Simulation summary

According to r2SCAN meta-GGA, tin impurity at the (101̄3)[12̄10] symmetric tilt boundary in hexagonal close-packed ruthenium (one segregated atom for every 0.67 nm² of boundary) (remark: not checked against measurements; the host has moments that may be an artifact) has a ΔE_seg,FS from substitutional bulk Ru, solute in as-cleaved position, negative if bound of -2.82 eV.